Task: estimate the PBE0-D3(BJ)//ωB97X-D3(BJ) result for the gas-phase dissociative electron attachment e⁻ + SiEtCl3 → SiCl3 + C2H5⁻ (remark: not checked against measurements).
Answer: thermodynamic threshold (T = 0 K) 4.08 eV

Q: What does CCSD(T)//ωB97X-D3(BJ) give for the reaction InI3(g) + e⁻ → InI2⁺(g) + I(g) + 2e⁻ (remark: not checked against measurements)?
A: The thermodynamic threshold (T = 0 K) is 9.90 eV.

Q: What does ωB97M-V//ωB97X-D3(BJ) give for the gas-phase dissociative ionization e⁻ + EtOH → CH3CHOH⁺ + H + 2 e⁻ (parent molecule: ethanol)?
A: The thermodynamic threshold (T = 0 K) is 10.60 eV.

Q: What does r2SCAN-D4//ωB97X-D3(BJ) give for the electron-induced heterolytic cleavage TaOI → TaI⁺ + O⁻ in the gas phase (remark: not checked against measurements; a ground state's spin is unsure)?
A: The thermodynamic threshold (T = 0 K) is 13.88 eV.

Task: estimate the PBE0-D3(BJ)//ωB97X-D3(BJ) result for the gas-phase dissociative ionization e⁻ + V(NMe2)2 → V(NMe2) + NMe2⁺ + 2 e⁻ (remark: not checked against measurements; a ground state's spin is unsure; the ion is taken intact, though it has a lower isomer).
Answer: thermodynamic threshold (T = 0 K) 11.75 eV

Q: What does ωB97M-V//ωB97X-D3(BJ) give for the gas-phase dissociative electron attachment e⁻ + P(iPr)Cl2 → P(iPr)Cl + Cl⁻ (remark: not checked against measurements)?
A: The thermodynamic threshold (T = 0 K) is -0.04 eV.

Task: estimate the ωB97M-V//ωB97X-D3(BJ) result for the gas-phase dissociative electron attachment e⁻ + BH3(thf) → BH2(thf) + H⁻ (thf: tetrahydrofuran) (remark: not checked against measurements).
Answer: thermodynamic threshold (T = 0 K) 3.60 eV

Q: What does CCSD(T)//ωB97X-D3(BJ) give for the gas-phase ion-pair formation e⁻ + SrCl → Sr⁺ + Cl⁻ + e⁻ (remark: not checked against measurements)?
A: The thermodynamic threshold (T = 0 K) is 6.32 eV.

Q: What does B2GP-PLYP-D3(BJ)//ωB97X-D3(BJ) give for the gas-phase dissociative ionization e⁻ + RhCp(CO)(OH2) → Rh(CO)(OH2) + Cp⁺ + 2 e⁻ (remark: not checked against measurements)?
A: The thermodynamic threshold (T = 0 K) is 11.22 eV.

Q: What does ωB97M-V//ωB97X-D3(BJ) give for the gas-phase dissociative ionization e⁻ + InMe(nBu) → In(nBu) + CH3⁺ + 2 e⁻ (remark: not checked against measurements)?
A: The thermodynamic threshold (T = 0 K) is 10.91 eV.

Q: What does B2GP-PLYP-D3(BJ)//ωB97X-D3(BJ) give for the gas-phase DEA reaction AsO2Cl + e⁻ → AsO2⁻ + Cl (remark: not checked against measurements)?
A: The thermodynamic threshold (T = 0 K) is -0.96 eV.

Task: estimate the CCSD(T)//ωB97X-D3(BJ) result for the gas-phase dissociative ionization e⁻ + TiCpH2 → TiH2 + Cp⁺ + 2 e⁻ (remark: not checked against measurements).
Answer: thermodynamic threshold (T = 0 K) 12.83 eV

Task: estimate the r2SCAN-D4//ωB97X-D3(BJ) result for the gas-phase electron-impact dissociative ionization CH2Br2 + e⁻ → H⁺ + CHBr2 + 2e⁻.
Answer: thermodynamic threshold (T = 0 K) 17.49 eV

Task: estimate the ωB97M-V//ωB97X-D3(BJ) result for the gas-phase dissociative electron attachment e⁻ + Hf(NMe2)3(OMe) → Hf(NMe2)2(OMe) + NMe2⁻ (remark: not checked against measurements).
Answer: thermodynamic threshold (T = 0 K) 3.63 eV

Task: estimate the CCSD(T)//ωB97X-D3(BJ) result for the electron-induced heterolytic cleavage AlF3 → AlF2⁺ + F⁻ in the gas phase (remark: not checked against measurements).
Answer: thermodynamic threshold (T = 0 K) 11.98 eV

Q: What does B2GP-PLYP-D3(BJ)//ωB97X-D3(BJ) give for the PCl2 + F⁻ channel of DEA to gaseous PFCl2 (remark: not checked against measurements)?
A: The thermodynamic threshold (T = 0 K) is 1.56 eV.

Q: What does ωB97M-V//ωB97X-D3(BJ) give for the gas-phase electron-impact dissociative ionization e + C2F4 → CF2⁺ + CF2 + 2e (parent molecule: tetrafluoroethylene)?
A: The thermodynamic threshold (T = 0 K) is 14.19 eV.

Q: What does r2SCAN-D4//ωB97X-D3(BJ) give for the gas-phase electron-impact dissociative ionization InCl(AsH3) + e⁻ → Cl⁺ + In(AsH3) + 2e⁻ (remark: not checked against measurements)?
A: The thermodynamic threshold (T = 0 K) is 17.50 eV.

Task: estimate the PBE0-D3(BJ)//ωB97X-D3(BJ) result for the gas-phase dissociative electron attachment e⁻ + AlMe(SH) → Al(SH) + CH3⁻ (remark: not checked against measurements).
Answer: thermodynamic threshold (T = 0 K) 1.89 eV

Q: What does PBE0-D3(BJ)//ωB97X-D3(BJ) give for the gas-phase ion-pair formation e⁻ + SiCl3(OPh) → SiCl2(OPh)⁺ + Cl⁻ + e⁻ (remark: not checked against measurements)?
A: The thermodynamic threshold (T = 0 K) is 8.50 eV.

Q: What does PBE0-D3(BJ)//ωB97X-D3(BJ) give for the gas-phase dissociative electron attachment e⁻ + PH2(OiPr) → PH(OiPr) + H⁻ (remark: not checked against measurements)?
A: The thermodynamic threshold (T = 0 K) is 2.54 eV.

Q: What does B2GP-PLYP-D3(BJ)//ωB97X-D3(BJ) give for the gas-phase dissociative ionization e⁻ + GeF4(NCMe) → GeF3(NCMe)⁺ + F + 2 e⁻ (NCMe: acetonitrile) (remark: not checked against measurements)?
A: The thermodynamic threshold (T = 0 K) is 11.96 eV.

Q: What does CCSD(T)//ωB97X-D3(BJ) give for the reaction Li(OAc)(g) + e⁻ → Li(g) + OAc⁺(g, rearranged) + 2e⁻ (remark: not checked against measurements)?
A: The thermodynamic threshold (T = 0 K) is 12.92 eV.

Task: estimate the PBE0-D3(BJ)//ωB97X-D3(BJ) result for the gas-phase dissociative ionization e⁻ + RuBr(CO)4 → RuBr(CO)3 + CO⁺ + 2 e⁻ (remark: not checked against measurements).
Answer: thermodynamic threshold (T = 0 K) 15.16 eV

Task: estimate the B2GP-PLYP-D3(BJ)//ωB97X-D3(BJ) result for the gas-phase electron-impact dissociative ionization C2F5CH2OH + e⁻ → H⁺ + CF3CF2CHOH + 2e⁻ (parent molecule: 2,2,3,3,3-pentafluoro-1-propanol) (remark: this method's mean absolute error is over its lab check's limit).
Answer: thermodynamic threshold (T = 0 K) 17.52 eV

Q: What does ωB97M-V//ωB97X-D3(BJ) give for the GeCl + I⁻ channel of DEA to gaseous GeClI (remark: not checked against measurements)?
A: The thermodynamic threshold (T = 0 K) is -0.28 eV.

Q: What does B2GP-PLYP-D3(BJ)//ωB97X-D3(BJ) give for the gas-phase ion-pair formation e⁻ + Rh(CO)(PH3) → Rh(CO)⁻ + PH3⁺ + e⁻ (remark: not checked against measurements)?
A: The thermodynamic threshold (T = 0 K) is 9.63 eV.

Task: estimate the r2SCAN-D4//ωB97X-D3(BJ) result for the gas-phase dissociative ionization e⁻ + SbMe2(NHMe) → SbMe2⁺ + NHMe + 2 e⁻ (remark: not checked against measurements).
Answer: thermodynamic threshold (T = 0 K) 9.87 eV

Task: estimate the B2GP-PLYP-D3(BJ)//ωB97X-D3(BJ) result for the gas-phase dissociative ionization e⁻ + HfCl3(NC4H8) → HfCl2(NC4H8)⁺ + Cl + 2 e⁻ (ligand: pyrrolidino) (remark: not checked against measurements).
Answer: thermodynamic threshold (T = 0 K) 11.98 eV

Q: What does ωB97M-V//ωB97X-D3(BJ) give for the gas-phase dissociative electron attachment e⁻ + AlH(iPr) → Al(iPr) + H⁻ (remark: not checked against measurements)?
A: The thermodynamic threshold (T = 0 K) is 1.12 eV.

Task: estimate the ωB97M-V//ωB97X-D3(BJ) result for the gas-phase dissociative electron attachment e⁻ + GeCl2(OEt) → GeCl2⁻ + OEt (remark: not checked against measurements; a structure keeps a stray imaginary mode).
Answer: thermodynamic threshold (T = 0 K) 0.17 eV

Task: estimate the B2GP-PLYP-D3(BJ)//ωB97X-D3(BJ) result for the gas-phase dissociative electron attachment e⁻ + InMe(NMe2) → In(NMe2) + CH3⁻ (remark: not checked against measurements).
Answer: thermodynamic threshold (T = 0 K) 0.72 eV